First-principles data

[DFT-r2SCAN] RhAl [Pm-3m], free-standing 1.55 nm diameter [111] nanowire, 74 atoms per repeat, as Al37Rh37, 300 K, current along the wire (remark: not checked against measurements; a slightly lower magnetic state may exist; the k-mesh may miscount a channel): ballistic quantum conductance at ΔEF = -0.2 eV = 9.97 G₀, ballistic quantum conductance at ΔEF = -0.1 eV = 9.31 G₀, ballistic quantum conductance at ΔEF = +0.1 eV = 6.19 G₀, ballistic quantum conductance at ΔEF = +0.2 eV = 5.47 G₀
[DFT-r2SCAN] RuSi [Pm-3m], free-standing 0.81 nm diameter [100] nanowire, 12 atoms per repeat, as Ru6Si6, 300 K, current along the wire (remark: not checked against measurements; magnetic here, unlike the bulk, perhaps spuriously; functionals differ widely on its moments; its moments gain little, and may vanish with more k-points): ballistic quantum conductance at ΔEF = -0.2 eV = 5.81 G₀, ballistic quantum conductance at ΔEF = -0.1 eV = 6.34 G₀, ballistic quantum conductance at ΔEF = +0.1 eV = 5.53 G₀, ballistic quantum conductance at ΔEF = +0.2 eV = 5.12 G₀
[DFT-PBEsol] Co [P6₃/mmc], free-standing 0.61 nm diameter [2-1-10] nanowire, 7 atoms per repeat, 300 K, current along the wire (remark: not checked against measurements; a lower magnetic state may have been missed): ballistic conductance = 7.25 G₀, G_ballistic/A = 1.91 ×10¹⁵ S/m², ballistic conductance per unit area normalised by its bulk value = 1.71, σ/σ_bulk in the constant relaxation time approximation with τ = τ_bulk = 1.66, percentage of ballistic conductance carried by majority-spin electrons = 41 %
[DFT-r2SCAN] Ag [Fm-3m], free-standing 0.78 nm diameter [110] nanowire, 8 atoms per repeat, 300 K, current along the wire (remark: not checked against measurements): ballistic quantum conductance at ΔEF = -0.2 eV = 5.98 G₀, ballistic quantum conductance at ΔEF = -0.1 eV = 6.00 G₀, ballistic quantum conductance at ΔEF = +0.1 eV = 5.73 G₀, ballistic quantum conductance at ΔEF = +0.2 eV = 5.11 G₀
[DFT-r2SCAN] CuAl2 [I4/mcm], free-standing 0.49 nm diameter [110] nanowire, 11 atoms per repeat, as Al7Cu4, 300 K, current along the wire (remark: not checked against measurements; partly reconstructed from the ideal cut; very sensitive to the Fermi level): ballistic quantum conductance at ΔEF = -0.2 eV = 2.15 G₀, ballistic quantum conductance at ΔEF = -0.1 eV = 1.95 G₀, ballistic quantum conductance at ΔEF = +0.1 eV = 1.23 G₀, ballistic quantum conductance at ΔEF = +0.2 eV = 1.78 G₀
[DFT-r2SCAN] Ta [Im-3m], free-standing 0.79 nm diameter [100] nanowire, 9 atoms per repeat, 300 K, current along the wire (remark: not checked against measurements; magnetic here, unlike the bulk, perhaps spuriously; functionals differ widely on its moments; its moments gain little, and may vanish with more k-points): ballistic conductance = 10.2 G₀, G_ballistic/A = 1.60 ×10¹⁵ S/m², ballistic conductance per unit area normalised by its bulk value = 0.909, σ/σ_bulk in the constant relaxation time approximation with τ = τ_bulk = 0.767, percentage of ballistic conductance carried by majority-spin electrons = 43 %
[RPBE on rescaled r²SCAN geometries] NiAl [Pm-3m], free-standing 0.42 nm diameter [111] nanowire, 6 atoms per repeat, as Al3Ni3, 300 K, current along the wire (remark: not checked against measurements): ballistic conductance = 3.08 G₀, G_ballistic/A = 1.62 ×10¹⁵ S/m², ballistic conductance per unit area normalised by its bulk value = 1.55, σ/σ_bulk in the constant relaxation time approximation with τ = τ_bulk = 1.58
[PBEsol on rescaled r²SCAN geometries] TiSi2 [Cmcm], free-standing 0.55 nm diameter [001] nanowire, 6 atoms per repeat, as Ti2Si4, 300 K, current along the wire (remark: not checked against measurements): ballistic conductance = 2.51 G₀, G_ballistic/A = 0.824 ×10¹⁵ S/m², ballistic conductance per unit area normalised by its bulk value = 2.15, σ/σ_bulk in the constant relaxation time approximation with τ = τ_bulk = 1.92, percentage of ballistic conductance carried by majority-spin electrons = 80 %
[RPBE on rescaled r²SCAN geometries] W [Im-3m], free-standing 1.19 nm diameter [111] nanowire, 19 atoms per repeat, 300 K, current along the wire (remark: not checked against measurements): ballistic conductance = 17.1 G₀, G_ballistic/A = 1.18 ×10¹⁵ S/m², ballistic conductance per unit area normalised by its bulk value = 1.37, σ/σ_bulk in the constant relaxation time approximation with τ = τ_bulk = 0.864
[PBEsol on rescaled r²SCAN geometries] RhSi [Pnma], free-standing 0.47 nm diameter [001] nanowire, 8 atoms per repeat, as Rh4Si4, 300 K, current along the wire (remark: not checked against measurements; partly reconstructed from the ideal cut; gapped, so only thermal carriers conduct and the value is very unsure): ballistic conductance = 0.0332 G₀, G_ballistic/A = 0.0151 ×10¹⁵ S/m², ballistic conductance per unit area normalised by its bulk value = 0.0631, σ/σ_bulk in the constant relaxation time approximation with τ = τ_bulk = 0.0340
[PBEsol on rescaled r²SCAN geometries] NbAs [I4₁md], free-standing 0.62 nm diameter [100] nanowire, 6 atoms per repeat, as Nb3As3, 300 K, current along the wire (remark: not checked against measurements): ballistic quantum conductance at ΔEF = -0.2 eV = 4.99 G₀, ballistic quantum conductance at ΔEF = -0.1 eV = 5.00 G₀, ballistic quantum conductance at ΔEF = +0.1 eV = 4.96 G₀, ballistic quantum conductance at ΔEF = +0.2 eV = 4.66 G₀
[RPBE on rescaled r²SCAN geometries] Al [Fm-3m], free-standing 0.87 nm diameter [100] nanowire, 15 atoms per repeat, 300 K, current along the wire (remark: not checked against measurements): ballistic quantum conductance at ΔEF = -0.2 eV = 8.49 G₀, ballistic quantum conductance at ΔEF = -0.1 eV = 8.37 G₀, ballistic quantum conductance at ΔEF = +0.1 eV = 7.24 G₀, ballistic quantum conductance at ΔEF = +0.2 eV = 7.80 G₀